Computed values

- ordered AgAlS$_{0.5}$Te$_{1.5}$ [P1], P1 site ordering, fraction of unlike pairs = 50%: vdW-DF3-opt1 (remark: doubtful: it includes the strain energy of another functional's geometry) E − E(C2 ordering) 0.021 meV per atom
- Fe2Co3Ge [C2/m]: PBEsol+DMFT max. long-lived d moment (PM state) 2.073 μB, largest instantaneous d-shell moment m$_{inst}$ 2.457 μB
- tetragonal Cr$_2$B, -1% isotropic strain within the (001) plane: r2SCAN+rVV10 electronic density of states near the Fermi level (within about 0.2 eV) 0.719 states/eV per atom, total energy per atom referenced to zero strain 3.417 meV per atom, half-trace of the in-plane stress tensor (compression negative) -6.144 GPa
- AgAlZrSe$_4$ (silver aluminum zirconium selenide) [I$\bar{4}$]: SCAN CBM effective mass 0.83 mₑ
- kotulskite (PdTe) [P63/mmc], +2.25% shear strain between [1-100] and [0001]: PBEsol (remark: without LO-TO splitting) ω$_{max}$(Γ) 185 cm^-1
- Cs$_2$PbTe$_2$ (cesium lead telluride) [Ibam], +1.2% isotropic strain within the (001) plane: PBEsol+D3(BJ) calculated minimum direct band gap 1.646 eV
- Cs2InCl5 [P4/mmm]: vdW-DF2 CBM effective mass 0.58 mₑ
- PdAuGa2 [P4/mmm]: r2SCAN (remark: doubtful: the k-mesh, or the interpolation on it, may be too coarse) unit-cell parameter a 3.158 Å, cell length c 6.290 Å
- Y$_2$Ni$_3$MnGe$_4$ (yttrium nickel manganese germanide) [P$\bar{4}$m2]: PBEsol+SOC electronic density of states near the Fermi level (within about 0.2 eV) 0.556 states/eV per atom, maximum local spin moment 2.543 μB, maximum magnitude of the site-projected orbital moment 0.010 μB
- Zr$_2$B$_3$ (zirconium boride) [Cmcm]: r2SCAN enthalpy of formation -0.94 eV atom⁻¹
- CaRuCuSi$_2$ (calcium ruthenium copper silicide) [F222], I$\bar{4}$m2 ordered phase: MACE-MPA-0 (machine-learned potential) cell volume per atom 16.6 Å3/atom
- HfFeNi$_6$ intermetallic [P4/mmm], +1% axial strain in the [001] direction: AM05 magnetization M 0.57 μB/atom